DFT results

formula & space group & system & method & result \\
\hline
tetragonal Ni$_{2}$Co$_{2}$Fe(110) surface & I4mm, tetragonal & 5.2 Å thick & DFT (PBEsol) & DOS within ~0.2 eV of E$_{F}$ 1.351 states/eV per atom; electron spin polarization in an energy window around E$_{F}$ -69.56 %; largest atomic spin magnetic moment 2.957 μB \\
rhombohedral Ni$_{6}$Fe(10$\bar{1}$1) surface & R$\bar{3}$, rhombohedral & 12.3 Å thick & r²SCAN+rVV10 & DOS within ~0.2 eV of E$_{F}$ 0.986 states/eV per atom; electron spin polarization in an energy window around E$_{F}$ -69.43 %; largest atomic spin magnetic moment 3.157 μB \\
cubic PdCo$_{3}$ & Pm$\bar{3}$m, cubic & - & DFT (PBEsol) & DOS within ~0.2 eV of E$_{F}$ 1.131 states/eV per atom; average Fermi velocity 2.953 10⁵ m/s; electron spin polarization in an energy window around E$_{F}$ -75.66 %; G$_{H}$ 109.2 GPa; E$_{VRH}$ 280.4 GPa; single-crystal elastic constant C11 306.9 GPa \\
ScFe4As2 & P42/mnm & (100) surface, 10.4 Å film & DFT (r2SCAN) & DOS within ~0.2 eV of E$_{F}$ 0.671 states/eV per atom; electron spin polarization in an energy window around E$_{F}$ -20.60 %; largest atomic spin magnetic moment 2.839 μB \\